Calculated properties

PBEsol on HSE06 geometries gives an interstitial F atom paired with substitutional Zr on the In site in bixbyite indium(III) oxide (charge +1, spin 1/2, on the In site with 6 O at a mean 2.19 Å, about C1 symmetry, nucleus: In with 6 O at 2.11 to 2.24 Å, 4.62 Å from the atom with the most spin) (remark: a lower, rearranged state exists; the isotropic part lacks core polarization) an A_iso(¹¹⁵In) of -46.1 MHz and an anisotropic ¹¹⁵In hyperfine interaction constant b (A∥ = a + 2b) of 2.48 MHz.

PBEsol on HSE06 geometries gives P on the In site paired with P on the In site in cubic indium(III) phosphide (space group F-43m, No. 216) (charge -1, spin 1/2, about C1 symmetry, nucleus: In with 4 P at 2.55 to 2.58 Å, 3.83 Å from the atom with the most spin) (remark: this charge is never the stable one; the isotropic part lacks core polarization) an A_iso(¹¹⁵In) of 176 MHz and an anisotropic ¹¹⁵In hyperfine interaction constant b (A∥ = a + 2b) of 4.53 MHz.

HSE06 hybrid DFT gives In on a lattice site paired with C on a lattice site in diamond cubic silicon (space group Fd-3m, No. 227) (charge 0, spin 1/2, about Cs symmetry, nucleus: In with 1 C at 2.31 Å and 3 Si at 2.56 to 2.61 Å, part of the defect, 2.61 Å from the atom with the most spin) (remark: the cell is far too small for this state; the isotropic part lacks core polarization) an A_iso(¹¹⁵In) of -97.3 MHz and an anisotropic ¹¹⁵In hyperfine interaction constant b (A∥ = a + 2b) of 43.1 MHz.

r2SCAN on HSE06 geometries gives the Zn vacancy paired with substitutional W on the In site in IGZO (space group P2/m, No. 10) (Ga and Zn ordered in rows, charge 0, spin 1/2, on the In site with 6 O at a mean 2.19 Å, about C1 symmetry, nucleus: In with 6 O at 2.16 to 2.21 Å, 3.48 Å from the atom with the most spin) (remark: sensitive to the k-mesh; rough, as it's sensitive to the k-mesh; the isotropic part lacks core polarization) an A_iso(¹¹⁵In) of 143 MHz and an anisotropic ¹¹⁵In hyperfine interaction constant b (A∥ = a + 2b) of 1.94 MHz.